{"compound": "Y3Cu4Si2", "space_group": "C2/m, monoclinic", "system": "neutral Cu vacancy (next to 1 Cu and 2 Si), 27-atom supercell, referenced to the pure elements", "method": "PET-OMat-S (machine-learned potential)", "formation energy E_f [eV]": 1.18}
{"compound": "SrCaSi (110) surface", "space_group": "F-43m, cubic", "system": "10.4 Å thick film", "method": "GGA-PBEsol", "electron affinity [eV]": 2.72}
{"compound": "Sr2WAgO6", "space_group": "C2/m, monoclinic", "system": "neutral Sr vacancy, 30-atom supercell", "method": "GGA-PBEsol", "near-Fermi-level density of states (DOS, window half-width ≈ 0.4 eV) [states/eV per atom]": 0.169}
{"compound": "TaNb3W3Mo", "space_group": "R3m, rhombohedral", "system": "neutral Nb vacancy (next to 3 Mo, 6 Nb, 1 Ta and 4 W), 32-atom supercell, referenced to the pure elements", "method": "r2SCAN+SOC", "formation energy E_f [eV]": 3.92}
{"compound": "BaSrSI2", "space_group": "P1, triclinic", "method": "PET-OMAD-S+D3(BJ) (machine-learned potential)", "bulk modulus B0 [GPa]": 23}
{"compound": "Mg2Ge2SbAs3", "space_group": "C2", "method": "HSE06 hybrid DFT", "V/N [Å³ per atom]": 26.1}
{"compound": "Sr2PbSnO6 (010) surface", "space_group": "P2_1/c, monoclinic", "system": "8.8 Å thick film", "method": "HISS", "electron affinity [eV]": 4.65}
{"compound": "Y2Au4ZnGa3", "space_group": "P-4m2, tetragonal", "system": "neutral Au vacancy (site 3 of 3), 30-atom supercell", "method": "optB88-vdW", "near-Fermi-level density of states (DOS, window half-width ≈ 0.4 eV) [states/eV per atom]": 0.529}
{"compound": "Co3SiGe2", "space_group": "P-3m1, trigonal", "method": "PET-OMat-S (machine-learned potential)", "bulk modulus B0 [GPa]": 160}
{"compound": "MgCdZnSe3", "space_group": "P6_3mc, hexagonal", "method": "MACE-MPA-0 (machine-learned potential)", "lowest zone-center optical phonon frequency (negative if imaginary) [1/cm]": 23.14}
{"compound": "Y2PtSi3", "space_group": "Fmmm, orthorhombic", "system": "Lu substitutional on Y (next to 4 Pt and 8 Si), 1/8 substitution", "method": "r2SCAN meta-GGA", "unit cell dimension a [Å]": 8.077, "unit cell dimension b [Å]": 8.211, "unit cell dimension c [Å]": 14.02, "mean distance between the dopant and its 12 nearest neighbours [Å]": 3.095, "per-atom volume change ΔV/V0 [%]": -0.635}
{"compound": "ScGe2TaO8", "space_group": "I-4", "system": "neutral Ta-on-Ge antisite (site 1 of 2), 24-atom cell", "method": "HSE06 hybrid DFT", "calculated largest eigenvalue gap in the neighborhood of the Fermi level [eV]": 3.790, "calculated HOMO-LUMO energy gap ΔEHL [eV]": 1.133, "net magnetic moment of the simulation cell (spin only) [μ_B]": 1, "maximum spin magnetic moment on a single atom [μ_B]": 0.508}
{"compound": "InGa5Sb6", "space_group": "R3, rhombohedral", "system": "neutral Ga vacancy (site 2 of 3), 24-atom supercell, referenced to the pure elements", "method": "PET-OMat-S (machine-learned potential)", "formation energy E_f [eV]": 1.94}
{"compound": "La5Sn2O12", "space_group": "C2/m, monoclinic", "system": "neutral O vacancy (site 3 of 4), 38-atom supercell, referenced to the pure elements", "method": "SevenNet-l3i5 (machine-learned potential)", "formation energy E_f [eV]": 0.64}
{"compound": "BaCuBiAs", "space_group": "P4/nmm, tetragonal", "method": "SevenNet-0 (machine-learned potential)", "C44 [GPa]": 7.85, "Poisson's ratio νH in the Hill approximation": 0.308, "longitudinal sound velocity vl (polycrystalline) [km/s]": 2.626, "transverse wave speed cT in a polycrystalline solid [km/s]": 1.383, "Debye temperature from elastic wave velocities [K]": 151.1}
{"compound": "ZrPdIn2", "space_group": "Cmcm, orthorhombic", "method": "HISS", "calculated VBM–CBM gap [eV]": 0.00}
{"compound": "Ta3Nb3Pt2 (10-10) surface", "space_group": "R32, rhombohedral", "system": "10.5 Å thick film", "method": "r2SCAN meta-GGA", "mean distance to the closest neighbouring atom [Å]": 2.653, "film thickness (nucleus to nucleus) [Å]": 9.152, "shortest nearest-neighbor distance [Å]": 2.577}
{"compound": "TiMo7", "space_group": "P4/mmm, tetragonal", "system": "neutral Mo vacancy (site 4 of 4), 32-atom supercell", "method": "r2SCAN meta-GGA", "near-Fermi-level density of states (DOS, window half-width ≈ 0.4 eV) [states/eV per atom]": 0.650}
{"compound": "B20 NiSi", "space_group": "P213", "system": "V substituting for Ni, 1 in 16", "method": "r2SCAN+rVV10", "substitutional energy [eV]": -0.74}
{"compound": "Ta3Ir", "space_group": "Pm-3n", "method": "r2SCAN meta-GGA", "unit cell dimension a [Å]": 5.146}
{"compound": "AlB2N3", "space_group": "Pm, monoclinic", "system": "neutral Al vacancy (site 1 of 2), 48-atom supercell, referenced to the pure elements", "method": "AM05", "remark": "doubtful: it includes the strain energy of another functional's geometry", "formation energy E_f [eV]": 7.06}
{"compound": "Ga3B2P5", "space_group": "R3m, rhombohedral", "system": "Zn substitutional on Ga (site 3 of 3), 1/9 substitution", "method": "GGA-PBEsol", "calculated HOMO-LUMO energy gap ΔEHL [eV]": 0.000}
{"compound": "WIr3 (001) surface", "space_group": "Pmmn, orthorhombic", "system": "9.6 Å thick film", "method": "HSE06 hybrid DFT", "work function [eV]": 5.21}
{"compound": "Mg3MoN4 (001) surface", "space_group": "C2/m, monoclinic", "system": "12.1 Å thick film", "method": "TASK", "electron affinity [eV]": 1.19}